DFT results

r²SCAN gives the (010) surface of LaRu2B2 (Fddd) (9.1 Å film) an E_surf of 2.01 J m⁻².
GGA-PBEsol gives the (0 0 1) surface of Hf4TaN4 (I4/m) (4.5 Å slab) an E_surf of 1.89 J m⁻².
DFT-LDA gives the (1 1 0) surface of Pt2NiCu3 (C2/m) (10.1 Å slab) (remark: doubtful: it includes the strain energy of another functional's geometry) an E_surf of 2.54 J m⁻².
SevenNet-l3i5 (machine-learned potential) gives the (11-20) surface of ordered BaSe0.5Te0.5 (R-3m) (19.0 Å slab) an E_surf of 0.47 J m⁻².
TM gives the (1 1 0) surface of CaMgAu2 (P4/mmm) (12.1 Å slab) (remark: doubtful: it includes the strain energy of another functional's geometry) an E_surf of 0.89 J m⁻².
HSE gives the (0001) surface of Fe4Co (P-3m1) (19.2 Å film) (remark: doubtful: it includes the strain energy of another functional's geometry) an E_surf of 2.94 J m⁻².
GGA-PBEsol predicts that the (0 1 0) surface of ScAuSnS2Se (Cmcm) (7.0 Å slab) has an E_surf of 0.30 J m⁻².
r²SCAN gives the (0 0 1) surface of Sc2Se3 (Fddd) (5.7 Å slab) an E_surf of 0.56 J m⁻².
GGA-PBEsol gives the (010) surface of Ba2ZnAl2 (Immm) (13.7 Å film) an E_surf of 0.71 J m⁻².
HSE03 gives the (1 0 0) surface of ZrNi5B2 (Immm) (5.1 Å slab) (remark: doubtful: it includes the strain energy of another functional's geometry) an E_surf of 2.50 J m⁻².
DFT-LDA gives the (10-10) surface of Ta5Mo (P-3m1) (15.9 Å slab) (remark: doubtful: it includes the strain energy of another functional's geometry) an E_surf of 3.41 J m⁻².
r2SCAN+SOC gives the (10-11) surface of Ir3Cu2 (R-3m) (9.2 Å slab) (remark: doubtful: it includes the strain energy of another functional's geometry) an E_surf of 2.56 J m⁻².
r²SCAN gives the (1 0 1) surface of TaNb4Ga3 (I4/mcm) (9.1 Å slab) an E_surf of 2.26 J m⁻².
SevenNet-l3i5 (machine-learned potential) predicts that the (1 0 0) surface of TaIr8 (I4/mmm) (8.2 Å slab) has an E_surf of 2.75 J m⁻².
GGA-PBEsol gives the (010) surface of Hf3Ti2In (Cmmm) (6.6 Å film) an E_surf of 2.18 J m⁻².
PET-OMat-S (machine-learned potential) gives the (11-20) surface of CoAgCu2 (R3m) (5.2 Å slab) an E_surf of 1.29 J m⁻².